First-principles data

We ran DFT (PBE) on perovskite gadolinium scandate ((001)-plane biaxial strain: +1%) and found that its largest Gd–ligand distance in the first coordination shell is 2.926 Å and its lattice strain perpendicular to the (001) planes is -0.801 %.